Computed values

Task: estimate the PBEsol result for Ba2Zn4BiP3 (space group C222) (remark: doubtful).
Answer: energy of mixing from BaZn2Bi2 and BaZn2P2 in the I4/mmm structure 34.56 meV/atom